compound & symmetry & system & theory & remark & result \\
\hline
RaPbTeO6 & P312, trigonal & (11-20) facet, 8.3 Å thick layer & HSE12s & doubtful: it includes the strain energy of another functional's geometry & surface energy 0.95 J/m² \\
Cs2KNiF6 & Fm-3m, cubic & (110) facet, 6.3 Å thick layer & HSE06 & - & theoretical band gap 3.33 eV \\
CrPdAu2 & P4/mmm, tetragonal & neutral Pd-on-Au antisite defect, vs. pure elements, 32 atoms/cell & SevenNet-l3i5 (machine-learned potential) & - & formation energy -0.14 eV \\
Cs2BaCd2O4 & C2/m, monoclinic & - & HSE06 & - & shortest distance between two atoms 2.100 Å \\
Sc3Pd4Ag & R-3m & Ni substituting for Pd (next to 3 Ag, 6 Pd and 5 Sc), 1 in 16 & r2SCAN & - & lattice constant a 4.602 Å; lattice constant c 22.36 Å; mean distance from the doped site to its 14 nearest neighbours 2.979 Å; change in volume per atom -0.825 % \\
BaMgCuAs2 & I-4m2, tetragonal & - & LDA & - & density of states within about 0.4 eV of the Fermi level 0.462 states/eV per atom \\
SnPt4Se10 & P-3m1, trigonal & neutral native Pt interstitial, 45 atoms per supercell & rev-vdW-DF2 & doubtful: the cells may differ in a second way, such as a distortion that only some of them made, so their differences needn't come from the stated change & density of states within about 0.4 eV of the Fermi level 0.260 states/eV per atom \\
WTe2 & P-6m2, hexagonal & ultrathin sheet, 1 ML & HISS & - & mean electron effective mass 0.26 electron masses \\
Fr2KRuF6 & Fm-3m, cubic & - & PBEsol & - & density of states within about 0.4 eV of the Fermi level 0.459 states/eV per atom; spin polarisation near the Fermi level -82.87 %; largest spin moment on one atom 0.686 μB \\
ordered In0.6Al0.4P0.6Sb0.4 & Cm, monoclinic & - & r²SCAN+rVV10+SOC & - & mean electron effective mass 0.10 electron masses \\
Pt5Pd2Zn & C2/m, monoclinic & neutral Pd vacancy defect, 32 atoms per supercell & r²SCAN+SOC & - & density of states within about 0.4 eV of the Fermi level 0.934 states/eV per atom \\
CdHg2Se2Te & Cmc2_1, orthorhombic & (100) facet, 13.2 Å thick layer & vdW-DF2 & - & electron affinity 5.07 eV \\
ordered Cs0.5K0.5NaTe0.25Se0.75 & Pm, monoclinic & - & LDA & doubtful: it includes the strain energy of another functional's geometry & energy of mixing from CsKNa2Te2 and CsKNa2Se2 in the P21/m structure 11.19 meV/atom \\
spinel TiS2 & - & Lu dopant on a Ti site, substitution level 1/16 & r2SCAN & - & lattice constant a 9.878 Å; mean distance from the doped site to its 6 nearest neighbours 2.626 Å; change in volume per atom 2.058 % \\
RbMnI3 & P-1 & - & PBEsol & - & largest spin moment on one atom 4.193 μB \\
MnCo3Ga4 & P4/mmm, tetragonal & - & HSEsol & - & theoretical band gap 0.00 eV \\
ordered SrMg1.5Cd0.5SbBi & Cm, monoclinic & - & PBEsol & - & hole mass (harmonic mean over directions) 0.152 m_e; energy of mixing from SrMg2SbBi and SrCd2SbBi in the P3m1 structure -2.671 meV/atom \\
1T-PtSe2 & P-3m1 & Lu substituting for Pt, 1 in 9 & LDA & doubtful: it includes the strain energy of another functional's geometry & substitution energy -1.74 eV \\
Li2ZrO3 & Cmmm, orthorhombic & (010) facet, 9.5 Å thick layer & LDA & - & ionization potential 6.16 eV \\
Bi2Te3 & - & neutral Te vacancy defect (site 3 of 3) in a sheet, 30 atoms per supercell & r2SCAN & - & electron affinity 4.11 eV \\
Mg2ScPd2 & P-3m1 & (0001) surface, 11.0 Å film & HISS & doubtful & density of states within about 0.2 eV of the Fermi level 0.484 states/eV per atom \\
B1 YN & - & Ce dopant on an Y site, substitution level 1/16 & r2SCAN & doubtful & net spin moment of the cell 0.333 μB; largest spin moment on one atom 0.278 μB \\
SrYCuSe3 & P2_1/m, monoclinic & - & HSE06 & - & theoretical smallest direct gap 1.613 eV \\
Ti8Si2C3N3 & P-3m1, trigonal & - & SCAN & - & density of states within about 0.4 eV of the Fermi level 0.307 states/eV per atom \\
Zr2V3IrGa2 & Imm2 & - & r²SCAN+rVV10 & doubtful: it includes the strain energy of another functional's geometry & formation energy -0.22 eV per atom \\
ordered Mg1.5Zn1.5La & R3m, rhombohedral & (11-20) facet, 7.5 Å thick layer & SG4 & - & theoretical band gap 0.00 eV \\
LaAgAsF & - & (100) slab, about 8 Å thick, orientation given in the ordered crystal's axes, with hydrogen in place of the outermost fluorine & PBEsol & - & theoretical band gap 0.00 eV \\
HfTaS2Se2 & Cm, monoclinic & ultrathin sheet, 1 ML & HSE06+D3(BJ) & - & theoretical band gap 0.00 eV \\
GaSiTe4 & I-4 & Ge substituting for Ga, 1 in 8 & LDA & - & density of states within about 0.4 eV of the Fermi level 0.605 states/eV per atom \\
GeSi3C3Sn & Amm2 & - & optPBE-vdW & doubtful: it includes the strain energy of another functional's geometry & formation energy 0.26 eV per atom \\
SrPdAuAs2 & P4/nmm, tetragonal & (100) facet, 8.9 Å thick layer & r2SCAN & - & mean distance to the nearest neighbour 2.664 Å; distance between the film's outermost nuclei 6.976 Å; shortest distance between two atoms 2.444 Å \\
Na2In2GeSe6 & Cc, monoclinic & Al dopant on a Ge site, substitution level 1/4 & PBEsol & - & lattice constant a 12.62 Å; lattice constant b 8.307 Å; lattice constant c 12.72 Å; mean distance from the doped site to its 4 nearest neighbours 2.386 Å; change in volume per atom -1.100 % \\